Simulation summary

- tetragonal (P42/nmc) Hf0.5Zr0.5O2 with Al on 3.12% of the cation sites and P on 3.12% of the cation sites, stress-free, one quasi-random Hf15Zr15AlPO64 cell: HSE06 on r2SCAN+rVV10 geometries (remark: not checked against measurements; the tetragonal cell is distorted, and is tetragonal only on average) highest occupied state relative to that of the ferroelectric Pca2_1 phase (anion alignment) -0.13 eV, conduction band edge relative to that of the polar Pca21 phase, with levels aligned at the anions 0.16 eV
- monoclinic (P21/c) Hf0.5Zr0.5O2 with Al on 6.25% of cation sites and Cl on 3.12% of anion sites, σ = 0, single SQS configuration, Hf15Zr15Al2O62Cl2: HSE06 on r2SCAN+rVV10 geometries (remark: not checked against measurements) highest occupied state relative to that of the ferroelectric Pca2_1 phase (anion alignment) -0.02 eV, conduction band edge relative to that of the polar Pca21 phase, with levels aligned at the anions -0.18 eV
- tetragonal (P42/nmc) Hf0.5Zr0.5O2 with Sc on 12.5% of the cation sites and W on 6.25% of the cation sites, stress-free, one quasi-random Hf13Zr13Sc4W2O64 cell: HSE06 on r2SCAN+rVV10 geometries (remark: not checked against measurements; the tetragonal cell is distorted, and is tetragonal only on average) highest occupied state relative to that of the ferroelectric Pca2_1 phase (anion alignment) -0.15 eV, conduction band edge relative to that of the polar Pca21 phase, with levels aligned at the anions 0.67 eV
- antipolar orthorhombic (Pbca) ZrO2 doped with 6.25 cat.% Na, charge-compensated by oxygen vacancies on 4.69% of the O sites, σ = 0, single SQS configuration, Zr30Na2O61: HSE06 on r2SCAN+rVV10 geometries (remark: not checked against measurements) highest occupied state relative to that of the ferroelectric Pca2_1 phase (anion alignment) -0.12 eV, conduction band edge relative to that of the polar Pca21 phase, with levels aligned at the anions 0.01 eV
- Hf0.75Zr0.25O2 (Pbcn, SG 60) with lanthanum at 6.25% of cation sites, charge neutrality being kept by oxygen vacancies at 1.56% of oxygen sites, σ = 0, single SQS configuration, Hf23Zr7La2O63: HSE06 on r2SCAN+rVV10 geometries (remark: not checked against measurements) highest occupied state relative to that of the ferroelectric Pca2_1 phase (anion alignment) -0.19 eV, conduction band edge relative to that of the polar Pca21 phase, with levels aligned at the anions -0.35 eV
- monoclinic Hf0.5Zr0.5O2, space group P21/c, doped with terbium (12.5% of cation sites) and containing 3.12% compensating oxygen vacancies, σ = 0, single SQS configuration, Hf14Zr14Tb4O62: HSE06 on r2SCAN+rVV10 geometries (remark: not checked against measurements; 4f levels left out) highest occupied state relative to that of the ferroelectric Pca2_1 phase (anion alignment) -0.02 eV, conduction band edge relative to that of the polar Pca21 phase, with levels aligned at the anions -0.13 eV
- antipolar Pbca phase of Hf0.25Zr0.75O2 with 3.12% Ge substitution on the cation sublattice, σ = 0, single SQS configuration, Zr24Hf7GeO64: HSE06 on r2SCAN+rVV10 geometries (remark: not checked against measurements) highest occupied state relative to that of the ferroelectric Pca2_1 phase (anion alignment) 0.04 eV, conduction band edge relative to that of the polar Pca21 phase, with levels aligned at the anions -0.35 eV
- monoclinic (P21/c) Hf0.5Zr0.5O2 with Eu on 12.5% of the cation sites and compensating vacancies on 3.12% of the O sites, stress-free, one quasi-random Hf14Zr14Eu4O62 cell: HSE06 on r2SCAN+rVV10 geometries (remark: not checked against measurements; 4f levels left out) highest occupied state relative to that of the ferroelectric Pca2_1 phase (anion alignment) -0.02 eV, conduction band edge relative to that of the polar Pca21 phase, with levels aligned at the anions -0.08 eV
- scandium and phosphorus co-doped HfO2, monoclinic P21/c polymorph, 3.12% and 3.12% of cation sites respectively, σ = 0, single SQS configuration, Hf30ScPO64: HSE06 on r2SCAN+rVV10 geometries (remark: not checked against measurements) highest occupied state relative to that of the ferroelectric Pca2_1 phase (anion alignment) 0.04 eV, conduction band edge relative to that of the polar Pca21 phase, with levels aligned at the anions -0.11 eV
- magnesium and niobium co-doped Hf0.5Zr0.5O2, monoclinic P21/c polymorph, 6.25% and 12.5% of cation sites respectively, σ = 0, single SQS configuration, Hf13Zr13Nb4Mg2O64: HSE06 on r2SCAN+rVV10 geometries (remark: not checked against measurements) highest occupied state relative to that of the ferroelectric Pca2_1 phase (anion alignment) -0.15 eV, conduction band edge relative to that of the polar Pca21 phase, with levels aligned at the anions 0.03 eV
- Ba,W co-doped antipolar orthorhombic Pbca Hf0.5Zr0.5O2 with 6.25% Ba and 6.25% W on the cation sites, σ = 0, single SQS configuration, Hf14Zr14Ba2W2O64: HSE06 on r2SCAN+rVV10 geometries (remark: not checked against measurements) highest occupied state relative to that of the ferroelectric Pca2_1 phase (anion alignment) 0.29 eV, conduction band edge relative to that of the polar Pca21 phase, with levels aligned at the anions -0.15 eV
- chromium-doped tetragonal Hf0.5Zr0.5O2 (space group P42/nmc) with Cr on 18.8% of its cation sites and compensating vacancies on 4.69% of its O sites, σ = 0, single SQS configuration, Hf13Zr13Cr6O61: HSE06 on r2SCAN+rVV10 geometries (remark: not checked against measurements; the tetragonal cell is distorted, and is tetragonal only on average; an electronic state is unsure) highest occupied state relative to that of the ferroelectric Pca2_1 phase (anion alignment) 0.25 eV, conduction band edge relative to that of the polar Pca21 phase, with levels aligned at the anions -0.32 eV
- antipolar orthorhombic (Pbca) Hf0.25Zr0.75O2 with Mg on 3.12% of the cation sites and compensating vacancies on 1.56% of the O sites, stress-free, one quasi-random Zr24Hf7MgO63 cell: HSE06 on r2SCAN+rVV10 geometries (remark: not checked against measurements) highest occupied state relative to that of the ferroelectric Pca2_1 phase (anion alignment) -0.11 eV, conduction band edge relative to that of the polar Pca21 phase, with levels aligned at the anions -0.01 eV
- antipolar o-ZrO2 (Pbca) doped with 12.5 cat.% V and with N on 6.25% of the anion sites, σ = 0, single SQS configuration, Zr28V4O60N4: HSE06 on r2SCAN+rVV10 geometries (remark: not checked against measurements; the polar phase is strongly distorted; a more distorted form of the stress-free polar phase is lower) highest occupied state relative to that of the ferroelectric Pca2_1 phase (anion alignment) -0.13 eV, conduction band edge relative to that of the polar Pca21 phase, with levels aligned at the anions -0.18 eV
- Ge-substituted Hf0.75Zr0.25O2 with the tetragonal P42/nmc structure and an Ge cation fraction of 3.12%, σ = 0, single SQS configuration, Hf23Zr8GeO64: HSE06 on r2SCAN+rVV10 geometries (remark: not checked against measurements) highest occupied state relative to that of the ferroelectric Pca2_1 phase (anion alignment) -0.13 eV, conduction band edge relative to that of the polar Pca21 phase, with levels aligned at the anions 0.32 eV
- Si/Ce co-doped tetragonal Hf0.5Zr0.5O2 (P42/nmc) with 3.12% Si and 3.12% Ce on the cation sites, σ = 0, single SQS configuration, Hf15Zr15SiCeO64: HSE06 on r2SCAN+rVV10 geometries (remark: not checked against measurements; the tetragonal cell is distorted, and is tetragonal only on average) highest occupied state relative to that of the ferroelectric Pca2_1 phase (anion alignment) -0.10 eV, conduction band edge relative to that of the polar Pca21 phase, with levels aligned at the anions -0.07 eV